Computed values

vdW-DF2 gives the neutral Y vacancy (VY) in CuNi3Y2 (P63/mmc) (36-atom supercell, referenced to the pure elements) (remark: doubtful: it includes the strain energy of another functional's geometry) a formation enthalpy of -0.76 eV.
vdW-DF-cx gives a neutral La vacancy in LaAuS2 (Pbcm) (32-atom cell, from the pure elements) (remark: doubtful: it includes the strain energy of another functional's geometry) a formation enthalpy of 8.56 eV.
OFR2 predicts that an ultrathin sheet of Mo3S2Se8W2 (Cm) (2-layer stack) (remark: doubtful) has an electron affinity (EA) of 3.88 eV.
DFT-HSE06 gives a neutral Ag interstitial (Ag_{i}) in Ag5AuTe8 (I-4) (28-atom supercell, referenced to the pure elements) (remark: doubtful: it includes the strain energy of another functional's geometry) a formation enthalpy of 0.18 eV.
DFT-r2SCAN predicts that GeO3Ta (C2) has an atomic volume of 15.7 A^3/atom.
DFT-HSE06 predicts that Te substituting for As in a sheet of AsP3 (1 in 12) (remark: doubtful) has an electron affinity (EA) of 4.17 eV.
MN12-SX predicts that a neutral S-on-Te antisite (STe) (site 2 of 2) in STe (P212121) (32-atom simulation cell) has a calculated largest eigenvalue gap in the neighborhood of the Fermi level of 1.706 eV and a calculated energy separation between the highest filled and lowest empty states of 1.706 eV.
DFT-PBEsol predicts that SiGe4C3 (I-42m) has a calculated band gap Eg of 0.28 eV.
r²SCAN+SOC gives a neutral Pd-on-Ta antisite (PdTa) in PdTaZn2 (P4/mmm) (32-atom supercell, referenced to the pure elements) a formation enthalpy of -0.30 eV.
DFT-PBEsol gives the (010) facet of Sb6Sc5Zr (C2/m) (film 6.1 angstroms in thickness) a specific surface energy of 1.21 J/m^2.
r²SCAN+SOC predicts that the (11-20) facet of CGaV2 (P63/mmc) (film 5.8 angstroms in thickness) has an E_vac − EF of 3.90 eV.
vdW-DF3-opt2 predicts that the (010) surface of Ba2In2Bi2P (C2/m) (10.8 Å film) (remark: doubtful) has a DOS within ~0.2 eV of EF of 0.305 states/eV per atom.
DFT-HSE06 predicts that substitutional Al on the Si site (AlSi) (site 10 of 10) in Si5Sn2 (P1) (1/20 substitution) has a DOS within ~0.4 eV of EF of 0.098 states/eV per atom.
DFT-r2SCAN gives the (100) surface of Y3Ge2 (P4/mbm) (11.3 Å film) a specific surface energy of 1.33 J/m^2.
DFT-PBEsol predicts that substitutional Si on the Al site (SiAl) (site 1 of 3) in Ag4Al3 (I4mm) (1/15 substitution) (remark: doubtful) has a DOS within ~0.4 eV of EF of 0.334 states/eV per atom.
DFT-HSE06 gives the neutral Au vacancy (VAu) (next to 6 Ag and 6 Au) in Ag7Au2InSn2 (P3m1) (48-atom simulation cell) a DOS within ~0.4 eV of EF of 0.270 states/eV per atom.